Formula & Case & Functional & Remark & Cl-Si distance in the transition state (breaking bond) [Å] & Magnitude of the transition state's imaginary frequency (rigid slab) [cm-1] & Net Bader charge on the adsorbate in the transition state [e] & Zero-point correction to the forward barrier [eV] \\
\hline
the reaction SiCl4* → SiCl3* + Cl* on Ru/Si-terminated CsCl-type RuSi(110) precovered with 16.5 Ru per nm² & 0.97 nm² cell & rev-vdW-DF2 & the program warned about an electronic state; the saddle is mainly another motion than the bond's breaking; DFT didn't follow the whole path; further bonds break past the saddle & 2.08 & 85 & -0.04 & -0.01 \\